Computed values

Al2ScGaN4 (Cm, #8) / PBEsol / hole mass (harmonic mean over directions) 0.649 m_e / shear modulus (Hill average) 154.0 GPa / Young's modulus (Hill average) 378.8 GPa / highest zone-centre vibration of the computed cell 708.6 cm⁻¹ / energy of mixing from GaAl3N4 and GaSc3N4 in the C2/m structure 42.15 meV/atom / Poisson's ratio (Hill average) 0.230